compound & symmetry & functional & N(E) within ~0.2 eV of E_F [states/eV per atom] \\
\hline
hexagonal C2MgSiZr4 & P-6m2 & GGA-PBEsol & 0.591 \\